First-principles data

| Crystal | Case | Theory | Remark | Transition-state energy referenced to the reactants at infinite separation [eV] | Reaction barrier from the adsorbed state [eV] | Change in transition-state energy on inhibition, inhibited minus uninhibited, most favourable site on each surface [eV] |
|---|---|---|---|---|---|---|
| amorphous SiO2 with 4.1 OH per nm² | reaction O-H* + Ru(dmpd)2 → O-Ru(dmpd)* + Hdmpd (Ru(dmpd)2 = bis(2,4-dimethylpentadienyl)ruthenium) at a full inhibitor layer of acetic acid (bound by AcOH + OH* → C2H3O2* + H2O; 3.4 per nm²), 1.45 nm² cell | HSE06-D3(BJ)//r²SCAN+rVV10 | not checked against measurements; from a constrained structure, not a true saddle; one patch of a glass that a learned potential made; the slab has a lower form | 0.99 | 1.80 | 0.81 |